Simulation summary

| formula | space group | method | net spin moment [μB per atom] |
|---|---|---|---|
| orthorhombic Ba7Ga4Sb9 | Pmmn, no. 59 | r²SCAN+rVV10 | 0.0 |